r²SCAN gives Nb2CuZn (P4/mmm) a real part ε1 of the complex permittivity for 633 nm light of 2.8 and an ε″(633 nm) of 19. r²SCAN gives Ir2 Na2 Pt1 S6 (C2/m) a ΔE_hull of 0.0 meV/atom, an energy of cohesion of 4.38 eV per atom, a ρ of 6.32 g/cc and a formation energy per atom including spin-orbit coupling of -0.761 eV per atom. HSE gives O8 Pr1 S2 Tl1 (R-3) (remark: 4f levels left out) a theoretical smallest direct band-gap energy Eg,dir of 6.73 eV. HSE gives K1 Li4 Nb1 O5 (P-1) a theoretical smallest direct band-gap energy Eg,dir of 5.62 eV and a theoretical band gap in the presence of spin-orbit coupling of 5.60 eV.